bare Cu(111) slab, reaction AlHMe2 → AlHMe* + Me* (AlHMe2 = hydridodimethylaluminium) at a full inhibitor layer of butanethiol (bound by BuSH → C4H9S* + ½ H2; 6.1 per nm²), surface cell area 1.48 nm²
functional: r²SCAN+rVV10
remark: not checked against measurements; the inhibitors move aside, over an unknown barrier
adsorbed-product state energy with respect to the isolated reactants: 0.72 eV

bare Co(0001) slab, reaction [C5H14NSi]* + CoCp(CO)2 → C5H5* + [C5H14NSi]Co(CO)2* (CoCp(CO)2 = dicarbonyl(cyclopentadienyl)cobalt) at a full inhibitor layer of (dimethylamino)trimethylsilane (bound by SiMe3(NMe2) → SiC5H14N* + ½ H2; 2.0 per nm²), less one molecule per cell,, surface cell area 1.47 nm²
functional: rev-vdW-DF2//r²SCAN+rVV10
remark: not checked against measurements
adsorbed-product state energy with respect to the isolated reactants: -2.15 eV

non-crystalline HfO2 with 6.7 surface OH groups per square nanometer, reaction [C5H7O2]* + Hf(MeCp)2Me2 → Me* + [C5H7O2]Hf(MeCp)2Me* (Hf(MeCp)2Me2 = dimethylbis(methylcyclopentadienyl)hafnium) at a full inhibitor layer of acetylacetone (enol) (bound by Hacac + OH* → C5H7O2* + H2O; 3.3 per nm²), less one molecule per cell,, surface cell area 1.19 nm²
functional: ωB97M-V//r²SCAN+rVV10
remark: not checked against measurements; one patch of a glass that a learned potential made
adsorbed-product state energy with respect to the isolated reactants: 0.31 eV

bare W(110) slab, reaction HfCpCl3 → Hf(C5H5)Cl2* + Cl* (HfCpCl3 = trichloro(cyclopentadienyl)hafnium) at a full inhibitor layer of aniline (bound by aniline → C6H6N* + ½ H2; 2.7 per nm²), surface cell area 1.48 nm²
functional: r²SCAN+rVV10
remark: not checked against measurements
adsorbed-product state energy with respect to the isolated reactants: -0.98 eV

β-Si3N4(0001) with 6.0 OH and 6.0 NH per nm², carrying the product of O-H* + Ru(dmpd)2 → O-Ru(dmpd)* + Hdmpd, reaction Ru(dmpd)* + H2 → RuH* + Hdmpd, surface cell area 1.50 nm²
functional: r²SCAN+rVV10
remark: not checked against measurements; the precursor's own reaction is doubtful; the slab has a lower form
adsorbed-product state energy with respect to the isolated reactants: -0.19 eV
net reaction energy with reactants and products at infinite separation: 2.68 eV
net reaction energy with reactants and products at infinite separation and the surface annealed: 2.17 eV
reaction energy for desorption of the gaseous product: 2.87 eV

amorphous SiO2 with 4.1 OH per nm², reaction O-H* + Cu(hfac)2 → O-Cu(hfac)* + Hhfac (Cu(hfac)2 = bis(hexafluoroacetylacetonato)copper) at a full inhibitor layer of (dimethylamino)trimethylsilane (bound by SiMe3(NMe2) + H* → SiC3H9* + C2H7N; 2.8 per nm²), less one molecule per cell,, 1.45 nm² cell
functional: ωB97M-V//r²SCAN+rVV10
remark: not checked against measurements; one patch of a glass that a learned potential made; the slab has a lower form
adsorbed-product state energy with respect to the isolated reactants: 0.02 eV
net reaction energy with reactants and products at infinite separation: 0.75 eV

hydroxylated monoclinic ZrO2(-111), with 4.5 bridging OH per nm², carrying the product of O-H* + Ru(cymene)(chd) → O-Ru(cymene)(chd·H)*, reaction Ru(cymene)(chd·H)* + H2 → Ru(chd·H)(H2)* + cymene (with the co-reactant's H-H bond parted), surface cell area 1.33 nm²
functional: optB88-vdW//r²SCAN+rVV10
remark: not checked against measurements
net reaction energy with reactants and products at infinite separation: 1.96 eV

TiN(100) (clean surface), reaction Mo(CO)6 → Mo(CO)5* + CO* at a full inhibitor layer of aniline (bound by aniline → C6H6N* + ½ H2; 4.5 per nm²), less one molecule per cell,, surface cell area 1.78 nm²
functional: optB88-vdW//r²SCAN+rVV10
remark: not checked against measurements
adsorbed-product state energy with respect to the isolated reactants: 0.13 eV